Y4O3(O2)3 (001) surface in P2/m; r²SCAN+rVV10; ionization potential: 6.58 eV
Rb5Ce2GdS8 (261) surface in C2/m; r²SCAN+rVV10; ionization potential: 4.35 eV
MgGeP2 in I-42d, (110) surface; r2SCAN; ionization potential: 5.67 eV
MnClF (001) surface in Pmmn; r²SCAN+rVV10; ionization potential: 7.21 eV
CuMg(OH)3 (100) surface in P212121; r²SCAN+U+rVV10; ionization potential: 5.02 eV
K4RuSb3F24 (112) surface in Pmmm; r2SCAN; ionization potential: 8.69 eV
Ba2V2O7 (barium divanadate) in P-1, (010) surface plane; r2SCAN; ionization potential: 6.97 eV
AlPS4 (aluminium thiophosphate) in C2/m, (001) surface plane; r²SCAN+rVV10; ionization potential: 6.45 eV